CaF6Ru in R-3 by DFT-r2SCAN => density 3.54 g/cm³, energy above competing phases -16 meV/atom, cohesive energy 4.55 eV/atom